{"compound": "Tl₂Sb₂S", "space_group": "P31m", "method": "r2SCAN, of the electrons alone, at long wavelengths", "optical anisotropy Δn": 0.139, "optical index n": 3.856}
{"compound": "potassium borofluoride", "space_group": "I4̄2m", "experiment": "KBF4 (Pnma): size of the birefringence = 0.001; KBF4 (avogadrite, Pnma): refractive index = 1.3 (at 589 nm)", "method": "r2SCAN, of the electrons alone, at long wavelengths", "optical anisotropy Δn": 0.012, "optical index n": 1.316}
{"compound": "NaGeBO₄", "space_group": "R3c", "method": "r2SCAN, of the electrons alone, at long wavelengths", "optical anisotropy Δn": 0.010, "optical index n": 1.548}
{"compound": "BeThN₂", "space_group": "Cmc2₁", "method": "r2SCAN, of the electrons alone", "optical anisotropy Δn": 0.188, "optical index n": 2.584}